DFT results

Calculations on TiFeNiAl in F-43m with r²SCAN yield an elastic constant C11 of 267 GPa, an elastic constant C12 of 116 GPa and an elastic constant C44 of 119 GPa.

Calculations on Au6GaSn in R-3 with r²SCAN yield an elastic constant C11 of 156 GPa, an elastic constant C12 of 113 GPa, an elastic constant C13 of 85.7 GPa, an elastic constant C33 of 111 GPa, an elastic constant C44 of 13.0 GPa and an elastic constant C14 of 0.8 GPa.